Compound	Symmetry	Case	Method	Remark	Result
a-InGaZnO4 model prepared by cooling at 3 K/ps	-	In atom (bonded to 5 O; 3.98 Å from the defect) at an O vacancy with one H 2.1 Å away (charge -1; as H on metal; the missing O was bonded to 2 In, 1 Ga and 1 Zn; the metals nearest to the vacant site are In at 1.3 Å, In at 2.1 Å, Ga at 2.3 Å, Zn at 2.7 Å and Ga at 3.4 Å)	r2SCAN	such values missed their lab check, which had only other elements; a learned potential made the glass; metals trap two of the electrons, and in HSE06 such forms are almost never as stable as charge +1	nuclear quadrupole interaction constant C_Q(¹¹⁵In) 362 MHz; quadrupolar asymmetry parameter ηQ 0.41
amorphous oxide of In and Ga in the atomic ratio 1:1	-	O atom (bonded to 2 In and 1 Ga; 2.94 Å from the defect) at interstitial H (charge -1; as a hydroxyl; nearest metals Ga at 2.3 Å, Ga at 2.5 Å, In at 2.6 Å, Ga at 2.6 Å and In at 2.9 Å)	HSE06 on r²SCAN geometries	such values missed their lab check; a learned potential made the glass; metals trap two of the electrons, and in HSE06 such forms are almost never as stable as charge +1; includes a lasting rearrangement of the glass	¹⁷O quadrupolar coupling constant C_Q 6.08 MHz
orthorhombic ordered Mg0.5Zn0.5O	Pmc21	Fe-for-Mg substitution (Fe_Mg), ordered phase of the alloy, optimal growth conditions for incorporation, chemical potentials of 0 eV (Fe) and -3.06 eV (Mg) relative to their elemental references	r²SCAN with HSE06 band edges	the host itself is unstable; the chemical potentials are unsure; not checked against measurements	formation energy (charge +1, Fermi level at VBM) -2.92 eV; formation energy (charge 0, Fermi level at VBM) 0.38 eV; E_form (EF at midgap) -0.99 eV
ordered inverse spinel Zn2SnO4	P4122	Pd-for-Sn substitution (Pd_Sn)	DD-RSH-CAM	less sure for a partly filled d or f shell; the host's gap may be too wide	transition level ε(+1/0) measured from the VBM 1.47 eV; transition level ε(+1/0) measured down from the CBM 3.31 eV; transition level ε(0/-1) measured from the VBM 3.72 eV; transition level ε(0/-1) measured down from the CBM 1.06 eV; transition level ε(-1/-2) measured from the VBM 4.25 eV; transition level ε(-1/-2) measured down from the CBM 0.53 eV
a-In–Ga–Zn–O with cation ratio In:Ga:Zn = 1:3:2	-	Zn atom (bonded to 5 O; 2.54 Å from the defect) at interstitial H (charge +1; as a hydroxyl; nearest metals Ga at 2.3 Å, Zn at 2.4 Å, Zn at 2.5 Å, Zn at 2.7 Å and Ga at 2.9 Å)	LAK on r²SCAN geometries	such values missed their lab check; a learned potential made the glass; includes a lasting rearrangement of the glass	nuclear quadrupole coupling constant C_Q of ⁶⁷Zn -16.4 MHz
bare Pt(111)	-	surface Pt atom (bonded to 9 Pt, and to C of the adsorbate; 0.2 Å above the adsorbate-free surface's top heavy atom; one of 2 alike) beside intact adsorbed C2H4, coverage 0.94 per nm²	RPBE ΔSCF on r²SCAN+rVV10 geometries	-	Pt 4f7/2 core-level binding energy relative to EF (calibrated against one experimental peak) 71.35 eV; ΔBE(Pt 4f7/2) vs. the substrate peak 0.29 eV
ordered Hf0.5Zr0.5O2	Pc	complex formed by a Si-for-Hf substitution and a W-for-Hf substitution (Si_Hf–W_Hf), polar orthorhombic phase, Hf and Zr in alternate (001) planes, charge +1, spin 1/2, about C1 symmetry, nucleus: Zr with 7 O at 2.05 to 2.26 Å, 3.38 Å from the atom with the most spin	DD-PBE0 on HSE06 geometries	-	spin density integrated over the atom's Voronoi cell 0.005 electrons
reaction TiCpCl3* → Ti(cyclo[CCHCHCHCH])Cl3* + H* on Si-terminated C54-TiSi2(111) precovered with 17.6 Ti per nm²	-	A = 1.36 nm²	RPBE//rev-vdW-DF2	only an estimate, as no saddle converged; further bonds break past the saddle	energy of the activated complex relative to the reactant in the gas phase -2.11 eV
m-phase Hf0.5Zr0.5O2 (P21/c) containing aluminum at 6.25% and phosphorus at 6.25% of all cations	-	fully relaxed, single Hf14Zr14Al2P2O64 SQS	HSE06	not checked against measurements; a more distorted form of the stress-free monoclinic phase is lower	shortest lattice parameter of the pseudocubic cell 5.123 Å; median of the three pseudocubic lattice parameters 5.174 Å; maximum pseudocubic lattice parameter 5.337 Å
the reaction Ir(EtCp)(chd)* → Ir(cyclo[CH2CHCHCHCHCH])(EtCp)* + H* on Ir(211) precovered with 1.6 (EtCp) per nm²	-	1.82 nm² cell, chd: 1,3-cyclohexadiene	optB88-vdW//rev-vdW-DF2	the same calculation in rev-vdW-DF2 missed its lab check on clean surfaces' barriers; an adsorbate's ring lies on the surface, and has nearly left its metal	forward activation barrier from the adsorbed reactant 0.47 eV
amorphous oxide of In and Zn in the atomic ratio 1:3	-	Zn atom (bonded to 4 O at 1.96 to 2.08 Å) (the lower in coupling of 2 such), quenched sample no. 5, free of defects	HSE06 on r²SCAN geometries	such values missed their lab check; a learned potential made the glass	nuclear quadrupole coupling constant C_Q of ⁶⁷Zn 18.4 MHz
Ga2O3 with an amorphous structure	-	O atom (neighbours Ga at 1.75 Å (which has 3 O), Ga at 1.81 Å (4 O); 2.66 Å from the defect) at an O vacancy (charge +2; the missing O was bonded to 3 Ga; nearest metals Ga at 2.4 Å, Ga at 2.5 Å, Ga at 2.7 Å, Ga at 3.1 Å and Ga at 3.7 Å), 1 eV broadening, energies calibrated against the measured ZnO peak	r²SCAN with half a core hole	not checked against measurements; a learned potential made the glass; includes a lasting rearrangement of the glass	maximum cross-section σ_max of the 1st of 5 O K-edge absorption peaks 0.55 Mb; O K-edge XANES peak height (absolute cross section, 2nd of 5 peaks) 0.66 Mb; O K-edge XANES intensity at the top of peak 3 of 5 (as a cross section) 1.10 Mb; peak absorption cross section σ_peak at the oxygen K edge (4th peak out of 5) 0.92 Mb; peak absorption cross section σ_peak at the oxygen K edge (5th peak out of 5) 0.41 Mb
amorphous oxide of In and Zn in the atomic ratio 1:5	-	O atom (bonded to 1 In and 3 Zn; 3.22 Å from the defect) at an O vacancy (charge 0; the missing O was bonded to 1 In and 3 Zn; nearest metals Zn at 1.7 Å, Zn at 1.7 Å, Zn at 1.7 Å, In at 2.5 Å and In at 3.4 Å)	r2SCAN	such values missed their lab check; a learned potential made the glass	¹⁷O quadrupolar coupling constant C_Q 4.10 MHz; quadrupolar asymmetry parameter ηQ 0.41
gas-phase ion-pair formation e⁻ + S(NMe2)2 → S(NMe2)⁻ + NMe2⁺ (rearranged) + e⁻	-	-	CCSD(T)//ωB97X-D3(BJ)	not checked against measurements	thermochemical reaction threshold ΔE(0 K) 6.61 eV
GaN	-	complex formed by a Zn-for-Ga substitution and a vacancy on the Ga sublattice (Zn_Ga–V_Ga), μ_tot(q = -1) = 3 μB, μ_tot(q = -2) = 2 μB	r2SCAN	the spin is unsure; the pair isn't bound at some charges; from an extrapolated curve; such barriers missed their lab check, and real ones can be far lower	classical electron capture barrier at charge -1 from the configuration coordinate diagram 0.35 eV; classical hole capture barrier at charge -2 from the configuration coordinate diagram 0.69 eV
α-cristobalite SiO2(101) with a single-silanol density of 4.9 nm⁻²	-	band of the O-H stretch of weakly hydrogen-bonded OH bonded to Si (mixed with the O-H stretch of OH bonded to Si; the higher in wavenumber of 2 such; one mode per cell) at the reacting site after the step O-SiMe3* + AlMe3 → O-AlMe2* + SiMe4 (earlier: SiMe3(NMe2) binds at O-H and loses NMe2 as HNMe2), simulation cell of 1.6 nm²	rev-vdW-DF2	the product may have lower forms	avg. bond length (stretching bonds) 0.974 Å
gas-phase abstraction Ti(CH3)2Cp2 + Cl → Ti(CH2)(CH3)Cp2 + HCl	-	-	ωB97M-V//ωB97X-D3(BJ)	this method missed its lab check on transition metals' reaction enthalpies	ΔH_rxn at 298 K -26.6 kJ mol⁻¹; Gibbs free energy change for the reaction at 100 °C and 1 bar -37.8 kJ mol⁻¹; Gibbs free energy change for the reaction at 200 °C and 1 bar -40.9 kJ mol⁻¹; Gibbs free energy change for the reaction at 300 °C and 1 bar -44.2 kJ mol⁻¹; Gibbs free energy change for the reaction at 400 °C and 1 bar -47.4 kJ mol⁻¹
(001) superlattice composed of the perovskites BaTiO3 and BaSnO3	-	2 and 2 cation planes in turn, stress-free, space group Amm2, pseudocubic axes a ≤ b, single domain at 0 K and fixed strain	LDA	the same calculation in r2SCAN+rVV10 missed its lab check; its symmetry isn't settled	effective dielectric permittivity across the layers for a field swing of ±1 MV/cm 30.4; P(1 MV/cm) − P(0) normal to the layers 2.61 μC cm⁻²; stored energy density ∫E dP from 0 to 1 MV/cm normal to the layers 1.30 J/cm³
Ga-site-doped GaP (F-43m) with 3.9×10²⁰ Zn atoms per cm³ (1.56% of that sublattice)	-	neutral dopants arranged periodically, fixed undoped r2SCAN cell, without spin-orbit interaction	r2SCAN	not checked against measurements	doping-induced valence band edge shift (aligned at the host cores) 0.057 eV; fraction of spectral weight preserved at the valence band edge 96 %; projection of the VBM state onto Zn 1.6 %; CBM shift upon doping, with host-core alignment 0.031 eV; Bloch character retained by the conduction band edge 99 %; percentage contribution of zinc to the conduction band minimum (CBM) 0.4 %
PbZrO3	Pbam	interstitial H	r2SCAN	-	Bader charge of the H atom in charge state +1 0.55 e; Bader charge of the H atom in charge state -1 -0.54 e
F(ads) on the Al-terminated (110) face of Al3Ti	-	fluorine in the energetically favored site, area density 1.4 nm⁻²	rev-vdW-DF2	-	z(F) − z(top atoms of clean surface) 1.30 Å; shortest F–Al distance 1.90 Å; net charge on fluorine (Bader partitioning) -0.97 e
Al7BN8	Cm	Ir on Al's site, an ordered alloy, on the 4b site with 4 N neighbours at a mean 1.90 Å	r²SCAN with HSE06 band edges	spin-orbit coupling matters here, and is left out; less sure for a partly filled d or f shell; the host's gap may be too narrow	transition level ε(-1/-2) measured from the VBM 3.47 eV; transition level ε(-1/-2) measured down from the CBM 1.61 eV; transition level ε(-2/-3) measured from the VBM 4.13 eV; transition level ε(-2/-3) measured down from the CBM 0.95 eV
gaseous RuCpBr	-	-	ωB97X-D3(BJ)	-	dipole moment μ 4.67 D
corundum (Al2O3)	-	complex formed by a Cl-for-O substitution and a Hf-for-Al substitution (Cl_O–Hf_Al), charge +1, spin 1/2, about C1 symmetry, nucleus: Cl with 3 Al at 2.13 to 2.27 Å and 1 Hf at 2.37 Å, part of the defect, 2.37 Å from the atom with the most spin	r²SCAN on HSE06 geometries	-	³⁵Cl NQCC 13.9 MHz; spin density integrated over the atom's Voronoi cell 0.066 electrons